HSE predicts that SrZn2F6 (C2/m, no. 12) has a calculated largest E_g near the Fermi energy of 6.853 eV and a calculated energy of the lowest unoccupied state relative to the highest occupied state of 6.853 eV.

In experiments on Si0.5Ge0.5 (alloy, amorphous), the optical gap is 1.43 eV (film, hydrogenated a-Si,Ge:H, about 50 at.% Ge, magnetron sputtered, Tauc plot). LDA gives SiGe (P2_1/m, no. 11) a calculated largest E_g near the Fermi energy of 0.348 eV and a calculated energy of the lowest unoccupied state relative to the highest occupied state of 0.348 eV.

HSE predicts that Mg3MnN3 (P3) has a calculated largest E_g near the Fermi energy of 1.826 eV, a calculated energy of the lowest unoccupied state relative to the highest occupied state of 1.826 eV and a maximum local spin moment of 1.991 Bohr magnetons.

DSH predicts that a neutral F vacancy in alpha-cristobalite BeF2 (P41212) (48-atom cell) has a calculated largest E_g near the Fermi energy of 7.815 eV, a calculated energy of the lowest unoccupied state relative to the highest occupied state of 6.701 eV, a cell spin magnetic moment of 1 Bohr magnetons and a maximum local spin moment of 0.062 Bohr magnetons.

GW (G0W0@HSE06) predicts that BaLaNO (Pmc2_1, no. 26) (remark: doubtful: the step to a band edge, which was taken from another method's bands, may not hold here) has a calculated largest E_g near the Fermi energy of 1.937 eV and a calculated energy of the lowest unoccupied state relative to the highest occupied state of 1.937 eV.

HSEsol gives vanadium-site cobalt (Co_V) in beta-Zn2V2O7 (25% Co doping) a calculated largest E_g near the Fermi energy of 2.396 eV and a calculated energy of the lowest unoccupied state relative to the highest occupied state of 2.396 eV.

GGA-PBEsol gives C substituting for Ni in Ni2SiO4 (Fd-3m) (1 in 16) a calculated largest E_g near the Fermi energy of 0.466 eV and a calculated energy of the lowest unoccupied state relative to the highest occupied state of 0.466 eV.

When undoped As2S5 (amorphous) is measured, the optical gap is 2.2 eV (optical absorption edge). HSE predicts that Te substituting for S (next to 2 As) in As2S5 (Fdd2) (10% Te) has a calculated largest E_g near the Fermi energy of 2.776 eV and a calculated energy of the lowest unoccupied state relative to the highest occupied state of 2.776 eV.